Calculated properties

We ran HSE12 on Cs2FeBrF6 (I4/mmm) (-2.4% uniaxial strain along [110]) and found that its theoretical energy band gap is 3.59 eV. When NCl (Fm-3m) is calculated with DFT (LDA), the density of states within about 0.2 eV of the Fermi energy is 0.554 states/eV per atom and the avg. Fermi velocity v_F is 11.55 10⁵ m/s. We ran DFT-r2SCAN on Mg3ZnIn2P2N8 (P1) (in the Mg3ZnGa2P2N8 lattice) and found that its harmonic mean of the directional hole effective masses is 1.246 mₑ. We ran DFT-PBEsol on Rb2MnBr4 (Fmmm) (-1% uniaxial strain along [001]) and found that its harmonic mean of the directional hole effective masses is 1.339 mₑ, its highest spin moment of any atom is 4.178 μ_B, its E_strain is 0.363 meV atom⁻¹ and its σ (uniaxial, tension positive) is -0.309 GPa. When PbCdSTe (I-4m2) is calculated with r²SCAN+rVV10 (remark: doubtful: it includes the strain energy of another functional's geometry), the E_f is -0.49 eV atom⁻¹. We ran DFT (LDA) on HfPd6Al (Amm2) and found that its density of states within about 0.4 eV of the Fermi energy is 0.512 states/eV per atom. When Ir4P4Se3S (R3) is calculated with HLE16, the electron effective mass m* is 0.47 mₑ. We ran MACE-MPA-0 (machine-learned potential) on Ti3Mn2Pd (P4/mmm) (remark: without LO-TO splitting) and found that its top zone-centre optical mode is 280 cm⁻¹. We ran DFT-PBEsol on In2Al5P6As (R3m) (biaxial ε_∥ = -0.75%, (11-20) plane) and found that its theoretical energy band gap is 1.04 eV. When C7H5P (Pc) (in the C7H5As lattice) is calculated with r²SCAN+D3(BJ), the K_0 is 6 GPa. When BaSrMnZn2As2O2 (I4mm) (+1% biaxial strain in the (001) plane) is calculated with DFT-PBEsol, the volume per atom is 17.9 A^3/atom. When MnHfF6 (R-3) is calculated with DFT-r2SCAN, the highest spin moment of any atom is 4.535 μ_B.